DFT results

r²SCAN run on Y-Mg-In compound Y3MgIn [No. 63] finished: mean atomic volume = 28.2 A^3/atom
r²SCAN run on TlAsO2 [No. 9] finished: ρ_calc = 6.63 g/cc, decomposition energy (negative if stable) = -9 meV per atom, E_coh = 3.78 eV/atom